Simulation summary

Zr4C2SbTe in P-6m2, hexagonal was studied in DFT (r2SCAN), where its basal-plane ρe-ph at 300 K equals 31.12 μΩ cm, its phonon contribution to the c-axis resistivity at 300 K equals 61.54 μΩ cm, its total EPC strength λ equals 0.571 and its electron mean free path (EMFP) at 300 K equals 6.356 nm.